DFT results

B3 aluminium phosphide, Co substituting for Al (Co_Al)
functional: r²SCAN with HSE06 band edges
remark: this method missed its lab check on levels
zero phonon line (electron capture at charge 0): 1.42 eV
relaxation energy (electron capture at charge 0): 0.25 eV
mean phonon energy (electron capture at charge 0): 45 meV
lower bound on the Huang Rhys factor (electron capture at charge 0): 5.5
classical barrier to nonradiative capture (electron capture at charge 0): 1.41 eV
emission width at 300 K (electron capture at charge 0): 0.30 eV

anatase TiO2 supercell of 8 formula units with 1 V substituting for Ti and 1 N for O, lowest arrangement found, stress-free
functional: HSE06 on r²SCAN+rVV10 geometries
remark: the same calculation in r2SCAN+rVV10 missed its lab check; these methods wrongly put other TiO2 phases below rutile
energy relative to the rutile phase: -75.5 meV per formula unit